{"compound": "β-ZrF4(100) + 1 ZrF4 unit", "system": "reaction ZrBr2* + F* + SiBr4(g) → ZrBr3* + SiFBr3(g) at the added Zr atom (originally bonded to 6 F), cell area 1.54 nm²", "method": "ωB97M-V//r2SCAN+rVV10", "remark": "not checked against measurements; a state may be metastable", "ligand-uptake reaction energy [eV]": -0.20}
{"compound": "fluorinated (-111) surface of monoclinic ZrO2 with 18.0 F atoms per nm²", "system": "reaction Zr* + F* + iPrOH(g) → Zr(OiPr)* + HF(g) at a top Zr atom (originally bonded to 6 F; already out on the surface, 6.4 Å from its lattice site), on a reconstructed surface, cell area 1.33 nm²", "method": "RPBE//r2SCAN+rVV10", "remark": "not checked against measurements; includes a rearrangement of the surface; the surface has many rebuilt forms, and lower ones may exist; the surface is metastable, as it has a lower form", "ligand-uptake reaction energy [eV]": 2.27}
{"compound": "α-AlF3(01-12) with one added AlF3 unit", "system": "reaction Al* + F* + iPrOH(g) → Al(OiPr)* + HF(g) at the added Al atom (originally bonded to 5 F), 1.92 nm² cell", "method": "ωB97M-V//r2SCAN+rVV10", "remark": "not checked against measurements", "ligand-uptake reaction energy [eV]": -0.22}
{"compound": "six-coordinated surface site of GaF3(01-12)", "system": "reaction Ga(Me2amd)2* + F* + H(Me2amd)(g) → Ga(Me2amd)3* + HF(g) (Me2amd = N,N'-dimethylacetamidinate) at a top Ga atom (originally bonded to 6 F), cell area 2.01 nm²", "method": "ωB97M-V//r2SCAN+rVV10", "remark": "not checked against measurements; a state may be metastable", "ligand-uptake reaction energy [eV]": 0.96}
{"compound": "SnF4(001) surface", "system": "reaction Sn* + en(g) → Sn(en)* (en = ethylenediamine) at a top Sn atom (originally bonded to 6 F), cell area 1.65 nm²", "method": "HSE06-D3(BJ)//r2SCAN+rVV10", "remark": "not checked against measurements", "ligand-uptake reaction energy [eV]": -2.37}
{"compound": "amorphous ZrF4 (a-ZrF4)", "system": "reaction ZrI2* + F* + HI(g) → ZrI3* + HF(g) at a top Zr atom (originally bonded to 6 F), cell area 1.39 nm²", "method": "ωB97M-V//r2SCAN+rVV10", "remark": "not checked against measurements; one site of one small amorphous model", "ligand-uptake reaction energy [eV]": 0.81}